Simulation summary

Ruddlesden-Popper strontium orthotitanate(001) (space group I4/mmm)
functional: r²SCAN
semilocal electron affinity: 1.65 eV
semilocal ionisation energy: 4.08 eV

yttrium orthovanadate(100) (space group I4_1/amd)
functional: r²SCAN
semilocal electron affinity: 4.60 eV
semilocal ionisation energy: 7.94 eV